Simulation summary

| Crystal | Space group | System | Theory | Remark | Dissolution enthalpy under solute-saturated conditions [eV] | Solute misfit volume [Å³ per solute atom] | Magnetic moment m of the solute [Bohr magnetons] |
|---|---|---|---|---|---|---|---|
| CrNb4S8 | P6_3/mmc, #194 | dilute Co solute | r2SCAN | it replaces Cr | 0.07 | 0.5 | 2.1 |